Computed values

| Formula | Symmetry | Theory | E_f [eV/atom] |
|---|---|---|---|
| ordered LiAlSe0.5S1.5 | C2, monoclinic | r2SCAN | -1.42 |